At the DFT-r2SCAN level, Fe₃Ge (space group Pm3̄m) (ε_[001] = +2%, uniaxial) shows a magnetization M of 1.97 μB/atom. When unstrained Fe3Ge (cubic L1_2 (ε1), Pm-3m) is measured, the saturation moment per atom is 1.65 μB (0 K).

At the rev-vdW-DF2 level, Sr₂TeI₂ (space group P3̄m1) shows a directionally averaged hole effective mass (harmonic mean) of 0.623 m_e, a modulus of rigidity (Hill average) of 8.80 GPa, a VRH Young's modulus of 22.43 GPa, a C11 of 34.32 GPa and a C12 of 11.41 GPa.

At the DFT (LDA) level, YTiH6 (space group Fm-3m) shows a theoretical band gap of 0.00 eV.

At the DFT-PBEsol level, Co₂NiAl₅ (space group R3̄m) (under 4.5 GPa) shows a volume per atom of 13.1 Å3/atom.

According to DFT-r2SCAN, ZrTaCrC (space group P-6m2) has a theoretical band gap of 0.00 eV.

According to PET-OMat-S (machine-learned potential), Al₅AgSeS₇ (space group R3m) has a modulus of rigidity (Hill average) of 30.69 GPa, a VRH Young's modulus of 81.39 GPa, a C11 of 134.5 GPa, a C12 of 60.24 GPa, a C13 of 42.52 GPa and a C33 of 142.0 GPa.

According to DFT-r2SCAN, Mg₂LaZnSb₃ (space group P6₃/mmc) has a CBM effective mass of 0.46 m_e.

According to TPSSh, Bi₂SbAsS₆Se₂ (space group P1) (same cell size and shape as In₂SbAsS₆Se₂) has a theoretical direct gap E_g,dir of 2.417 eV.

At the vdW-DF2 level, KPH (space group P1) (ε_[100] = +3%, uniaxial) shows a CBM effective mass of 0.47 m_e.

At the DFT-HSE06 level, Fe₂Pd₃Ni₃ (space group Pmmm) ((001) biaxial strain, ε = -1%) shows a near-Fermi-level density of states (DOS, window half-width ≈ 0.2 eV) of 0.260 states/eV per atom, a spin polarization near E_F of -27.23 % and a maximum spin magnetic moment on a single atom of 3.647 μ_B.

According to DFT-r2SCAN, Na₂TlNbO₄ (space group I4̄2m) has a ΔH_f of -2.20 eV atom⁻¹.

According to DFT-PBEsol, CsNa2Bi (space group Fm-3m) has a modulus of rigidity (Hill average) of 8.42 GPa, a VRH Young's modulus of 21.63 GPa, a C11 of 33.52 GPa, a C12 of 8.30 GPa, a C44 of 6.39 GPa and a speed of sound (longitudinal, polycrystalline) of 2.411 km/s.

According to DFT-r2SCAN, MoWN₂ (space group P6̄m2) (under 20 GPa) has a length of lattice vector a of 2.810 Å, a c lattice constant of 17.05 Å, a D_calc of 13.15 g/cm³, a mean NN distance of 2.146 Å, a minimum first-shell coordination distance d_min of Mo of 2.146 Å and a maximum distance from Mo to its first-shell neighbors of 2.183 Å.

At the PET-OMat-S+D3(BJ) (machine-learned potential) level, Sc₂GaAl₂N₅ (space group I4̄m2) shows a bulk elastic modulus of 169 GPa.

According to MACE-MPA-0 (machine-learned potential), Cu₃SbTe₄ (space group P4̄3m) has a lowest zone-center optical phonon frequency (negative if imaginary) of 43.80 cm-1.

At the HSE06+D3 level, C₁₈H₈Se₄ (space group P2₁/c) shows a D_calc of 2.276 g/cm³, a mean NN distance of 1.289 Å, a length of lattice vector a of 6.086 Å, a b lattice parameter of 8.157 Å, a c lattice constant of 31.75 Å and a conventional-cell β of 90.76 degrees.

According to DFT-PBEsol, Co5Ni (space group Cmmm) (+1.6% uniaxial strain along [100]) has a near-Fermi-level density of states (DOS, window half-width ≈ 0.2 eV) of 1.104 states/eV per atom, a spin polarization near E_F of -72.81 %, a maximum spin magnetic moment on a single atom of 1.687 μ_B, an E_strained − E_unstrained of 1.547 meV per atom and a uniaxial stress σ (positive in tension) of 2.935 GPa.

At the DFT-PBEsol level, WO₃ (space group P6/mmm) (remark: without LO-TO splitting) shows an ω_max(Γ) of 851 cm-1.

At the DFT (LDA) level, TiN (space group F-43m) shows a near-Fermi-level density of states (DOS, window half-width ≈ 0.4 eV) of 0.483 states/eV per atom.

At the DFT-HSE06 level, Cu3Ag (space group I4/mmm) (on the lattice of Cu3In) shows a theoretical band gap of 0.00 eV.

At the DFT-HSE06 level, UPdSb (space group P6₃/mmc) shows a theoretical band gap of 0.00 eV. As measured, it has a band gap of 0 eV (CaIn2 type, a metal, no gap).

At the HSEsol level, Pt₂PdNi₄ (space group R3m) (ferromagnetic configuration) shows a near-Fermi-level density of states (DOS, window half-width ≈ 0.4 eV) of 0.306 states/eV per atom, a spin polarization near E_F of -18.01 % and a maximum spin magnetic moment on a single atom of 1.246 μ_B.

At the DFT-PBEsol level, CoRuAs (space group F4̄3m) shows a Debye temperature (elastic) of 324.9 K.

At the DFT-PBEsol level, rhombohedral perovskite LaCrO₃ ((101̄0) biaxial strain, ε = -1.5%) shows a maximum spin magnetic moment on a single atom of 2.509 μ_B, an E_strained − E_unstrained of 5.391 meV per atom and a mean in-plane stress σ_∥ (positive = tensile) of -4.965 GPa. Experimentally, unstrained LaCrO3 (perovskite, Pnma) has an ordered moment of 2.8 μB (for Cr).